When IrCoNiSi6 (P3m1) is calculated with PBEsol, the electronic DOS in a window of about ±0.2 eV centered on the Fermi energy is 0.239 states/eV per atom.